First-principles data

HSE06 on r²SCAN geometries predicts that an O atom (bonded to 1 In and 2 Ga; 2.78 Å from the defect) at an O vacancy holding two H (charge +2; as one H on metal and a hydroxyl; the missing O was bonded to 2 In and 1 Ga; nearest metals In at 2.0 Å, In at 2.1 Å, Ga at 2.8 Å, Ga at 3.0 Å and Ga at 3.4 Å) in amorphous In-Ga-Zn-O (In:Ga:Zn = 3:2:1) (remark: such values missed their lab check; a learned potential made the glass) has a C_Q (e²qQ/h) of ¹⁷O of 5.38 MHz.
LAK on r²SCAN geometries predicts that an O atom (bonded to 1 In, 1 Ga and 2 Zn at 1.88 to 2.20 Å) in amorphous phase of InGaZnO<sub>4</sub> (3 K/ps quench) (defect-free, quenched sample 6) (remark: such values missed their lab check; a learned potential made the glass) has a C_Q (e²qQ/h) of ¹⁷O of 1.50 MHz.